ferroelectric LiNbO3 (R3c), interstitial Cr by DFT-HSE06 (remark: this charge state isn't settled) => distance from the Cr atom to its nearest neighbour, O (charge 0) 1.96 Å
ceria (cerium(IV) oxide) (Fm-3m, No. 225), substitutional Cr on the Ce site (Cr_Ce) by DFT-r2SCAN => distance from the Cr atom to its nearest neighbour, O (charge +2) 1.67 Å, displacement of the Cr atom from the lattice site (charge +2) 0.00 Å, distance from the Cr atom to its nearest neighbour, O (charge 0) 1.78 Å, displacement of the Cr atom from the lattice site (charge 0) 0.69 Å
rhombohedral yttrium oxide fluoride (R-3m, No. 166), Cr interstitial defect (Cr_i) by DD-RSH-CAM => distance from the Cr atom to its nearest neighbour, O (charge -1) 2.29 Å, distance from the Cr atom to its nearest neighbour, O (charge -2) 2.28 Å